Simulation summary

Crystal & Space group & Functional & Result & experiment \\
\hline
downeyite (SeO$_2$) & - & r2SCAN+D3(BJ) & lattice parameter a 8.329 Å; lattice parameter c 5.073 Å; D$_{calc}$ 4.189 g/cm3; mean nearest-neighbor separation 1.687 Å; average nearest-neighbor distance around Se (CN = 3) 1.746 Å & a = 8.353, c = 5.051 Å (tetragonal), density = 4.16 g/cm³ (selenolite, calculated from X-ray cell) \\
CaSnPb$_3$S$_5$ & #44 & DFT-HSE06 & atomic volume 25.6 Å3/atom & - \\